| Compound | System | Theory | Remark | Activation barrier from reactants adsorbed at infinite separation [eV] |
|---|---|---|---|---|
| reaction Ir(C2H4)2(acac)* + O* → Ir(CH3C(O)CC(CH3)O)(C2H4)2* + OH* on Ir(111) precovered with 7.4 O per nm² | 1.61 nm² cell, acac: acetylacetonate | rev-vdW-DF2 | this method missed its lab check on clean surfaces' barriers | 1.37 |